First-principles data

rev-vdW-DF2 run on Ta(N(CH₃)₂)5(NH₃)* → Ta(N(CH₃)₂)4(NH₃)* + N(CH₃)₂* on N-terminated ε-TaN(101̄1) finished: d_TS(Ta-N), breaking bond = 2.90 Å, magnitude of the imaginary frequency at the transition state in the rigid-slab approximation = 33 1/cm, q_ads(TS), net Bader charge = 0.04 e, ΔZPE‡ (forward) = -0.01 eV
DFT-r2SCAN run on ZnO (space group P63mc), Zn vacancy at the perfect basal screw dislocation, Burgers vector 1/3⟨11-20⟩, line along ⟨11-20⟩, core structure: shuffle set, in the middle of a six-membered ring, one defect per 12.9 Å of line (remark: this method missed its lab check in Si) finished: binding energy to the dislocation (positive = attractive) at a Fermi level 0.01 eV above the VBM = 0.90 eV, binding energy to the dislocation (positive = attractive) at a Fermi level 1.19 eV above the VBM = 0.94 eV
DFT-HSE06 run on monoclinic HfO₂ (space group P2₁/c), Ta–La defect pair (Ta_Hf–La_Hf), charge +1, spin 1/2, about C1 symmetry, nucleus: Hf with 7 O at 2.02 to 2.23 Å, 3.12 Å from the atom with the most spin finished: integrated spin magnetization in the atom's Voronoi volume = -0.004 electrons, d-projected spin magnetization within the atom's PAW sphere = -0.004 electrons
DFT-HSE06 run on HfZrO₄ (space group P2₁), Zr-site Sr, ordered phase of the alloy (remark: the carriers may be the host's own; a charge may not be stable; the host's gap may be too narrow) finished: transition level (2+/0) above E_v = 0.74 eV, transition level (2+/0) below E_c = 5.00 eV
DFT-r2SCAN run on a-InGaZnO (In:Ga:Zn = 1:3:2), Ga atom (bonded to 4 O; 3.36 Å from the defect) at an O vacancy holding one H (charge -1; as H on metal; the missing O was bonded to 2 Ga and 1 Zn; nearest metals Ga at 1.5 Å, Ga at 1.6 Å, Zn at 2.0 Å, Ga at 3.5 Å and Zn at 3.5 Å) (remark: such values missed their lab check; a learned potential made the glass; metals trap two of the electrons, and in HSE06 such forms are almost never as stable as charge +1) finished: ⁷¹Ga C_Q = -20.8 MHz, electric field gradient asymmetry parameter = 0.38
PBEsol (partly with r2SCAN force constants) + T-matrix and Boltzmann transport run on beta-Ga₂O₃, As in an interstitial position, 1 × 10²⁰ defects per cm³ in the +5 charge state, phonon-carrier scattering not included, axes chosen so that b < c < a (remark: the same calculation in r2SCAN missed its lab check on dopants that give free carriers; the defect's scattering is probably a little low) finished: κ_ph (∥ a, 300 K) = 8.38 W m⁻¹ K⁻¹, phonon thermal conductivity in the b direction at 300 K = 12.1 W m⁻¹ K⁻¹, κ_lat normal to the ab plane at 300 K = 10.5 W m⁻¹ K⁻¹
LDA on r2SCAN+rVV10 geometries run on free-standing (112) slab of tetragonal (P42/nmc) ZrO₂ with 8 cation layers, Miller indices referred to a 3.6 × 3.6 × 5.2 Å cell, 1 HCl adsorbed per 37 Å² surface cell on each side (remark: not checked against measurements; the bare film is only metastable; it may have no barrier to the lower form; only metastable) finished: average adsorption energy E_ads per HCl molecule, referenced to the clean slab (negative if favourable) = -2.625 eV
DFT-HSE06 run on diamond cubic Si, Co–Zn defect pair (Coᵢ–Zn_Si), charge -1, spin 1, about C3v symmetry, nucleus: Co with 1 Zn at 2.40 Å and 9 Si at 2.48 to 2.78 Å, part of the defect and with the most spin finished: integrated spin magnetization in the atom's Voronoi volume = 1.788 electrons, s-projected spin magnetization within the atom's PAW sphere = 0.008 electrons, p-projected spin magnetization within the atom's PAW sphere = 0.009 electrons, d-projected spin magnetization within the atom's PAW sphere = 1.780 electrons
r2SCAN with a full core hole run on a-InGaZnO (In:Ga:Zn = 1:3:6), O atom (neighbours Zn at 1.92 Å (which has 3 O), Zn at 1.96 Å (4 O), Zn at 2.03 Å (3 O), In at 2.35 Å (5 O); 2.66 Å from the defect) at an O vacancy (charge 0; the missing O was bonded to 1 Ga and 3 Zn; nearest metals Zn at 1.4 Å, Ga at 1.6 Å, Zn at 2.4 Å, Zn at 2.6 Å and Zn at 3.3 Å), broadening of 1 eV, energy axis shifted so the ZnO peak matches experiment (remark: not checked against measurements; a learned potential made the glass; includes a lasting rearrangement of the glass) finished: O K-edge absorption cross section at the 1st of 3 peaks = 0.98 Mb, maximum cross-section σ_max of O K-edge absorption peak 2 of 3 = 0.79 Mb, O K-edge NEXAFS cross section at the 3rd of 3 maxima = 0.48 Mb
harmonic transition-state theory on optB88-vdW//rev-vdW-DF2 run on surface step chd* → cyclo[CH₂CHCHCHCHCH]* + H* on the Ru(0001) surface carrying 5.9 preadsorbed Cl per nm², 1.02 nm² cell, chd: 1,3-cyclohexadiene (remark: the same calculation in rev-vdW-DF2 missed its lab check on clean surfaces' barriers) finished: log10 k_f(200 °C) in s⁻¹ = 11.6, log10 k_f(300 °C) in s⁻¹ = 11.8, log10 k_f(400 °C) in s⁻¹ = 12.0, base-10 logarithm of the per-site reverse rate constant in s⁻¹ at 300 °C and unit coverages = 8.2
LC-ωPBE-D3(BJ)/SMD//B3LYP-D4 run on aqueous-phase reaction of Ge(OH)₃-OH with HF and H₃O⁺ that breaks the Ge–O bond, extra explicit H2O: 3, etchant: 1 mol/L, preassociated, mechanism: associative (remark: this method missed its lab check; the change with temperature is unreliable) finished: log10 k (Eyring, per bond, k in s⁻¹, 80 °C, 1 M preassociated etchant) = 5.5
PBEsol ΔSCF on r2SCAN+rVV10 geometries run on adsorbate-free W (110) facet, O atom (bonded to C, and to 2 W of the surface; one of 2 alike) of intact adsorbed CoCp(CO)2, adsorption density 0.88 nm⁻² (remark: its lab check passed, but had no case like this; at best metastable, as a reacted form is lower) finished: BE(O 1s) relative to the Fermi edge with single-line experimental calibration = 531.51 eV
r2SCAN+rVV10 run on hydroxylated (101) face of α-cristobalite SiO₂ with 4.9 OH nm⁻² present as single silanols, band of the rock of CH3 bonded to C (mixed with the rock of CH2 bonded to C and N; the highest in wavenumber of 3 such; one mode per cell) at the reacting site after the step O-H* + SiMe3(NEt2) → O-SiMe2(NEt2)* + CH4, simulation cell of 1.6 nm² (remark: not checked against measurements; the product may have lower forms) finished: IR intensity per cell with the field normal to the surface = 0.6 km/mol
LAK on r2SCAN geometries run on In₂O₃ with an amorphous structure, In atom (bonded to 5 O; 3.55 Å from the defect) at an O vacancy holding one H (charge +1; as H on metal; the missing O was bonded to 4 In; nearest metals In at 2.1 Å, In at 2.1 Å, In at 2.4 Å, In at 2.5 Å and In at 3.5 Å) (remark: such values missed their lab check, which had only other elements; a learned potential made the glass) finished: ¹¹⁵In NQCC (C_Q) = 230 MHz
DFT-r2SCAN run on Mn at the Σ9 (221)[1-10] symmetric tilt grain boundary in bcc Mo, one solute atom per 0.89 nm² (remark: only its sign was checked against measurements) finished: Δ(2γ_int) per solute atom in the Rice-Wang model, solute at its most stable site on either fracture surface (negative = embrittling) = -0.21 eV, change in ideal work of separation per area, solute in its most stable free-surface site on either side = -0.04 J m⁻²
harmonic transition-state theory on r2SCAN+rVV10//rev-vdW-DF2 run on decomposition of chemisorbed or physisorbed AlH₃F to surface-bound AlH₂F and H on Al/Ru-terminated RuAl(110) (remark: the same calculation in rev-vdW-DF2 missed its lab check on barriers; the barrier may be too low, as DFT didn't follow the whole path; the slab's lower magnetic state isn't used) finished: log10 k_f(200 °C) in s⁻¹ = 12.8, log10 k_f(300 °C) in s⁻¹ = 12.9, log10 k_f(400 °C) in s⁻¹ = 13.0, base-10 logarithm of the per-site reverse rate constant in s⁻¹ at 300 °C and unit coverages = 2.0
RPBE run on 2H-WS2 (space group P63/mmc), C on S's site next to a vacancy of W, 2H polytype, at the measured lattice, charge 0, C1 symmetry, local vibrational mode: the 2nd highest of 6, mainly a stretch of S-C finished: harm. freq. = 739 1/cm
HSE06 ΔSCF on r2SCAN+rVV10 geometries run on pristine AlN (101̄0) facet, C atom (bonded to 2 H and C, and to Al of the surface) of intact adsorbed AlEt3, adsorption density 1.08 nm⁻² (remark: not checked against measurements; partly dissociated, with a bond stretched by over 18%; at best metastable, as a reacted form is lower) finished: C 1s binding energy shift relative to C bonded to 2 H, C and Al in gas-phase triethylaluminum = -0.16 eV
DFT-r2SCAN run on Sn_In with added F near the a-HfO₂/a-In₂O₃ interface, d_int = 6.6 Å (in a-In₂O₃, from interface #1) (remark: one site in one model; the glass itself may hold the carrier; the passivant doesn't stay bonded at the defect; includes a wider rearrangement of the stack; involves a charge at which the stack's own anions bond to each other; the same calculation in HSE06 missed its lab check) finished: +2/0 CTL referenced to the VBM of amorphous In₂O₃ = 0.91 eV
r2SCAN molecular dynamics run on clean Al(110) + 6.7 O/nm², recoil ejection of O from the surface, outermost O atom with 2 O-Al bonds to the surface, recoil along the outward surface normal, 0.90 nm² cell, 0 K (remark: this method missed its lab check on differences between elements' cohesive energies) finished: recoil energy at the ejection threshold = 10.3 eV, ratio of threshold recoil energy to frozen-atom removal energy = 1.19
one-shot HSE06 on r2SCAN+rVV10 orbitals and geometries run on a free-standing (0001) film of 7 cation layers cut from wurtzite (P63mc) ZnO, 2×2 cell, with 2 × (OH⁻ added on the positive face and H⁺ added on the negative face), doped with 1 In for Zn and 1 N for O per 36 Å² cell, dopants in the middle layers (remark: not checked against measurements; sensitive to the arrangement of H; the k-mesh can miss a band edge) finished: ionization energy I at the face with positive polarization charge = 4.52 eV, E_vac − E_VBM at the negative polar surface = 5.37 eV, electron affinity of the positive polar surface = 2.58 eV, electron affinity (negative polarization face) = 3.44 eV, calculated bandgap energy (counting any surface states) = 1.94 eV
G0W0@ωB97X-D3(BJ)//ωB97X-D3(BJ) run on gaseous B(OiPr), name: isopropoxoboron finished: binding energy of the occupied level numbered 7 from the HOMO, degenerate sets counted once = 15.3 eV, binding energy of the occupied level numbered 8 from the HOMO, degenerate sets counted once = 16.1 eV, binding energy of the occupied level numbered 9 from the HOMO, degenerate sets counted once = 17.1 eV, binding energy of the occupied level numbered 10 from the HOMO, degenerate sets counted once = 18.1 eV
optB88-vdW on rev-vdW-DF2 geometries run on uncoated rutile-phase GeO₂(110), ordered monolayer of the thiol C4H10S (R-SH → RS* + H*, R = butyl, H* on a surface anion) (remark: not checked against measurements; sensitive to the slab's thickness; a small difference, which magnifies errors; at one density or more, not every molecule is bonded to the surface; at one density or more, protons moved, so the layer isn't quite the equation's product) finished: differential reaction energy per molecule from 3.74 to 4.20 molecules/nm² (negative = favorable) = -1.3 eV
DFT-r2SCAN run on an O vacancy with added N near the interface of amorphous ZrO2 on amorphous Al2O3, 0.1 Å into the amorphous Al2O3 from interface 1 (remark: one site in one model; the glass itself may hold the carrier; the passivant doesn't stay bonded at the defect; a nearby site is lower; a lower state of another sort isn't counted; includes a wider rearrangement of the stack; an unsure charge correction; its depth differs with its charge; the same calculation in HSE06 missed its lab check) finished: +5/+4 CTL referenced to the VBM of amorphous ZrO₂ = 0.33 eV
DFT-r2SCAN run on Σ17 (410)[001] symmetric tilt grain boundary in fcc Cu, pulled perpendicular to the grain boundary at 0 K with the cross-sectional lattice fixed, 54 sites, minimum width 3.6 Å, boundaries spaced 12 Å (remark: not checked against measurements) finished: change in ideal tensile strength relative to the perfect crystal pulled the same way in its primitive cell = -39.8 %
DFT-r2SCAN run on tetragonal NbAl₃ (space group I4/mmm), Al-site Hf, lowest-energy inequivalent site finished: net Bader charge of hafnium = 0.84 e, magnetic moment on the Hf atom = 0 μB, defect relaxation volume = 8.5 Å^3, shortest Hf-Nb interatomic distance = 2.81 Å, shortest Hf-Al interatomic distance = 2.90 Å
rev-vdW-DF2 run on solid Os(C8H10O)(acac)2 (C8H10O has SMILES C1=CC2CC=CC(C1)O2), molecular solid, P1̄, 2 f.u. per primitive cell, assumed isostructural with the ruthenium analogue (remark: this method missed its lab check on differences between like compounds; this functional's sublimation energies depend on the pseudopotentials) finished: static energy of sublimation ΔE_sub, phonons and molecular vibrations excluded = 147.7 kJ mol⁻¹, Δ_subH at 298 K = 141.4 kJ mol⁻¹, intermolecular cohesive energy (molecules fixed in their crystal conformation) = 153.7 kJ mol⁻¹, negative of the monomer deformation energy in the crystal (−E_def) = -6.0 kJ mol⁻¹
optB88-vdW//rev-vdW-DF2 run on reaction SiH3SiH2* → SiH3* + SiH2* on Ni-terminated δ-Ni2Si(100) (axes b < a < c) precovered with 13.4 Si per nm², A = 1.05 nm² (remark: the same calculation in rev-vdW-DF2 missed its lab check on clean surfaces' barriers; the surface itself rearranges) finished: activation energy (E_a) relative to the adsorbed reactant state = 1.53 eV, reverse activation barrier from the separately adsorbed products = 1.84 eV
RPBE//rev-vdW-DF2 run on the reaction Al(CH3CH(CH2)CH3)2(MeCp)* → Al(CH3CH(CH2)CH3)2* + (MeCp)* on Al-terminated D023-ZrAl3(110) (remark: this method puts whole depositions too far uphill) finished: reaction energy for separately adsorbed reactants and products = -0.96 eV
HSE06 on r2SCAN geometries run on amorphous In-Ga oxide (In:Ga = 1:5), metal atom (of those within 4 Å) whose 1s level changes most at interstitial H (charge +1) (remark: such values missed their lab check; a learned potential made the glass; some sites include a lasting rearrangement of the glass) finished: arithmetic mean of the unsigned ⁷¹Ga quadrupole couplings C_Q (eQV_zz/h) at 24 such gallium sites = 19.7 MHz, lowest gallium-71 quadrupolar coupling magnitude C_Q across 24 sites where the atom is gallium = 3.6 MHz, ⁷¹Ga QCC magnitude (C_Q), max. of 24 sites where the metal is Ga = 31.9 MHz, standard deviation (1σ) of the magnitude of the ⁷¹Ga quadrupolar coupling constant C_Q over 24 sites where that atom is Ga = 6.9 MHz, site-averaged size of the nuclear quadrupole coupling constant C_Q of ⁷¹Ga over 16 sites with 4 O neighbors = 19.6 MHz, site-averaged size of the nuclear quadrupole coupling constant C_Q of ⁷¹Ga over 6 sites with 5 O neighbors = 17.4 MHz
DFT-r2SCAN run on a-InGaZnO (In:Ga:Zn = 2:1:1), O atom (bonded to 3 In and 1 Zn; 2.86 Å from the defect) at an O vacancy with one H 2.9 Å away (charge -1; as H on metal; the missing O was bonded to 2 In, 1 Ga and 1 Zn; the metals nearest to the vacant site are Ga at 1.6 Å, In at 1.9 Å, Zn at 2.3 Å, In at 2.3 Å and Zn at 3.0 Å) (remark: such values missed their lab check; a learned potential made the glass; it may ionize in a larger cell; metals trap two of the electrons, and in HSE06 such forms are almost never as stable as charge +1) finished: oxygen-17 quadrupolar coupling C_Q = -2.87 MHz, electric field gradient asymmetry parameter = 0.17
DFT-HSE06 run on rock-salt MgO, Li–Ga defect pair (Li_Mg–Ga_Mg), charge -1, spin 1/2, about C2v symmetry, nucleus: Ga with 4 O at 2.03 to 2.19 Å, part of the defect and with the most spin (remark: this charge is never the stable one; the isotropic part lacks core polarization) finished: smallest-magnitude principal value of the ⁶⁹Ga hyperfine tensor = 7762 MHz, middle principal value of A(⁶⁹Ga) by magnitude = 7762 MHz, ⁶⁹Ga principal hyperfine coupling constant (largest in magnitude) = 7803 MHz